First-principles data

A neutral silicon vacancy (VSi) (next to 6 Ti and 3 Zr) in ZrTiSi in No. 157 (relative to the pure elements, supercell of 27 atoms) was studied in r2SCAN-L (remark: doubtful: it includes the strain energy of another functional's geometry), where its ΔE_f equals 4.24 eV.

Within HSE06, the (100) surface of RuIn3 in Pnma (7.3 Å film) is found to have a theoretical band-gap energy of 0.00 eV.

V3MoGe8 in No. 71 was studied in MS2, where its DOS within ~0.4 eV of E_F equals 0.428 states/eV per atom.

SrLaCuSe3 in P21/m was studied in optB88-vdW (remark: doubtful), where its hole conductivity effective mass (directional harmonic mean) equals 1.225 m0.

Within r2SCAN+D3(BJ)-ATM, TiNb5Ge2 in Amm2 is found to have a volume of 16.7 Å³ per atom.

A neutral ruthenium vacancy (VRu) (11-fold site) in ZrRu6P4 in No. 187 (relative to the pure elements, supercell of 33 atoms) was studied in r2SCAN+D3(BJ), where its ΔE_f equals 1.70 eV.

an AgZnGa(11-20) slab in No. 156 (5.8 Å thick) was studied in HSE06, where its theoretical band-gap energy equals 0.00 eV.

YScPd4Sn2 in No. 166 was studied in HSE06, where its DOS within ~0.4 eV of E_F equals 0.370 states/eV per atom.

HfZrCo2Ni2In2 in No. 115 was studied in HSE12s (remark: doubtful), where its volume equals 16.4 Å³ per atom.

an YRu4P2(0 0 1) slab in No. 136 (9.4 Å thick) was studied in r2SCAN, where its surface energy equals 2.34 J/m^2.

Within HSE06, a Cu3Si2(10-11) slab in No. 166 (9.3 Å thick) is found to have a theoretical band-gap energy of 0.00 eV.

a SrCaHgP2(0 1 0) slab in No. 36 (8.3 Å thick) was studied in vdW-DF3-opt1, where its ionization energy equals 2.85 eV.

Co2VSiGe in No. 63 was studied in MS-PBEl, where its DOS within ~0.4 eV of E_F equals 0.678 states/eV per atom, its spin polarization near E_F equals 20.88 % and its highest spin magnetic moment among all atomic sites equals 1.888 Bohr magnetons.

Within PBEsol, Ga3Al2NP4 in Cm is found to have a bulk modulus B of 96 GPa.

Within HSE06, a neutral barium vacancy (VBa) in BaAu2GaSi in No. 129 (relative to the pure elements, supercell of 30 atoms) (remark: doubtful: it includes the strain energy of another functional's geometry) is found to have a ΔE_f of 3.56 eV.

The (11-20) surface of InGaZnO4 in R3m (6.6 Å film) was studied in HSE06+D3(BJ), where its CBM depth below vacuum equals 4.21 eV.

Within HSE06, a neutral oxygen vacancy (VO) (next to 1 Mg, 1 Si and 2 Zn) in MgZn3Si2O8 in No. 44 (supercell of 28 atoms) is found to have a theoretical largest energy gap near the Fermi level of 2.330 eV and a theoretical energy separation between the highest filled and lowest empty states of 2.330 eV.

Within r2SCAN+D3(BJ)-ATM, a Sc2BiSbO8(0 1 0) slab in No. 65 (3.5 Å thick) is found to have a surface energy of 1.18 J/m^2.

a Ru2CoCuAl2(1 1 0) slab in No. 123 (8.2 Å thick) was studied in HISS, where its theoretical band-gap energy equals 0.00 eV.

Within HSE06, Ra2AsI in No. 166 is found to have a cell parameter a of 4.974 Å, a unit cell dimension c of 25.80 Å, a volumetric mass density of 5.894 g/cm^3, a ⟨d_NN⟩ of 3.481 Å and a shortest interatomic distance of 3.359 Å.

Within LDA, a V3Mo3Sb2(10-10) slab in No. 155 (8.1 Å thick) (remark: doubtful: it includes the strain energy of another functional's geometry) is found to have a surface energy of 2.43 J/m^2.

An antimony atom occupying a titanium lattice site (SbTi) in ZrTi2N4 in No. 63 (1 of 12 replaced) was studied in optB88-vdW, where its DOS within ~0.4 eV of E_F equals 0.077 states/eV per atom.

Within r2SCAN, a neutral gallium vacancy (VGa) (4-fold site) in Ga2B5P6Sb in No. 160 (relative to the pure elements, supercell of 42 atoms) is found to have a ΔE_f of 2.13 eV.

Within r2SCAN, K3NaH4S4 in No. 1 (remark: doubtful: it includes the strain energy of another functional's geometry) is found to have a mixing energy relative to KHS and NaHS in the Pmc21 structure of 5.292 meV/atom.